DFT results

LAK on r2SCAN geometries gives a Zn atom (bonded to 4 O; to 5 O without the defect; 3.73 Å from the defect) at interstitial H (charge +1; as a hydroxyl; nearest metals Ga at 2.3 Å, In at 2.7 Å, In at 2.8 Å, Ga at 2.8 Å and In at 3.0 Å) in amorphous InGaZnO4 (remark: such values missed their lab check; a learned potential made the glass) a nuclear quadrupole coupling constant C_Q of ⁶⁷Zn of -29.8 MHz.